According to r2SCAN, O vacancy in the vicinity of the a-InGa3Zn2O8/a-Al2O3 interface (3.2 Å from interface 1 in a-Al2O3, coordinated by 4 Al) (remark: one site in one model; one charge is only metastable; a lower structure may be missing; the same calculation in HSE06 missed its lab check) has a defect level (+2/+1) above E_V of a-InGa3Zn2O8 of 3.36 eV and a defect level (+2/0) above E_V of a-InGa3Zn2O8 of 3.23 eV.
According to TASK, an O vacancy with added NH near the interface of amorphous HfO2 on amorphous InGa3Zn2O8 (z = 0.7 Å into amorphous InGa3Zn2O8, with z = 0 at interface 1) (remark: one site in one model; a metastable level in HSE06; the glass itself may hold the carrier; the passivant doesn't stay bonded at the defect; the same calculation in HSE06 missed its lab check) has a defect level (+1/0) above E_V of a-InGa3Zn2O8 of 0.22 eV.